Computed values

When Ag6SbAsS6 in #146 is calculated with r2SCAN+SOC, the undoped Seebeck coefficient with scattering by density of states (600 K) is 377 μV/K and the undoped Seebeck coefficient with scattering by density of states (900 K) is 352 μV/K.

When Mn7Pd9 in #139 is calculated with DFT-r2SCAN, the mean phonon frequency (Mn) is 180 cm-1 and the mean phonon frequency (Pd) is 137 cm-1.

When LaNb3O9 in C2 is calculated with DFT-r2SCAN (remark: signs depend on the cell's orientation), the ions' part of the Pockels coefficient (r61) is 56.3 pm/V, the ions' part of the Pockels coefficient (r22) is 39.6 pm/V, the ions' part of the Pockels coefficient (r43) is 25.2 pm/V, the ions' part of the Pockels coefficient (r32) is 18.3 pm/V, the ions' part of the Pockels coefficient (r12) is 10.7 pm/V and the ions' part of the Pockels coefficient (r63) is -10.9 pm/V.

When CoCrO4 in #63 (evaluated at temperature T = 600 K) is calculated with r2SCAN+U, the median free path (heat carriers) is 13 nm, the median speed (heat carriers) is 3.1 km/s and the median lifetime (heat carriers) is 3.9 ps.

We ran r2SCAN and r2SCAN+rVV10 on Cs3AuO in #194 and found that its highest polar longitudinal frequency is 314 cm-1.

We ran r2SCAN+U+rVV10 on CaCr2F12 in P-1 and found that its volume is 13.0 Å³ per atom.

We ran DFT-HSE06 on YRhF6 in #148 and found that its electronic permittivity is 2.42, its refractive index is 1.55, its birefringence is 0.032, its reflectance below the gap is 0.047 and its electronic polarisability is 8.98 Å³ per formula unit.

We ran r2SCAN+U and HSE06 on LaCrO4 in #141 and found that its electronic permittivity is 3.91, its ionic permittivity is 8.34, its refractive index is 1.98, its birefringence is 0.194, its reflectance below the gap is 0.108 and its electronic polarisability is 10.6 Å³ per formula unit.